Computed values

CaP3NOF18 (P1, no. 1) by r2SCAN+rVV10 -> density 2.78 g/cm³, energy above competing phases 0 meV/atom, cohesive energy 4.28 eV/atom
Zn3As2Se6 (I-43m, no. 217) by r2SCAN -> density 4.55 g/cm³, energy above competing phases 19 meV/atom, cohesive energy 2.81 eV/atom
Sm2Mn2O7 (Fd-3m, no. 227) by r2SCAN+U -> density 6.80 g/cm³, energy above competing phases -8 meV/atom
Po5Te4I (I4/mmm, no. 139) by r2SCAN+rVV10 -> density 7.95 g/cm³, energy above competing phases 105 meV/atom, cohesive energy 2.31 eV/atom, states at Fermi level 0.43 per eV per atom
Sc3In5O12 (R-3, no. 148) by r2SCAN -> density 5.90 g/cm³, energy above competing phases 22 meV/atom, cohesive energy 5.49 eV/atom
Sn5SiO3 (P21, no. 4) by r2SCAN -> density 4.94 g/cm³, energy above competing phases 95 meV/atom, cohesive energy 4.50 eV/atom, states at Fermi level 0.00 per eV per atom
BaLa2O2F4 (I4/mmm) by r2SCAN -> density 5.62 g/cm³, energy above competing phases 17 meV/atom, cohesive energy 6.27 eV/atom
Li2Ba3Fe4As6 (Fmmm, no. 69) by r2SCAN -> density 5.46 g/cm³, cohesive energy 3.84 eV/atom, states at Fermi level 0.03 per eV per atom